DFT results

crystal; space group; method; remark; formation energy referenced to the I4/mmm phases of Ta3Te2 and Ta3S2 [meV/atom]
Ta6TeS3; Amm2; rev-vdW-DF2; doubtful; -3.301